surface reaction O3_ads → O2_ads + O_ads on Ru(10-15) with 8.9 × 10¹⁴ cm⁻² of preadsorbed O, surface cell area 1.35 nm² by optB88-vdW//rev-vdW-DF2 (remark: the same calculation in rev-vdW-DF2 missed its lab check on clean surfaces' barriers; an adsorbed state may be short-lived; it may split as it lands; the layer rearranges into a higher form than its reference, and a lower one may exist; the search may have missed a lower arrangement of the layer; the barrier may be far too high, as the top wasn't joined to the reactant; no saddle, as the path falls straight to the products) -> maximum energy along the proposed reaction path, relative to the adsorbed reactant 0.25 eV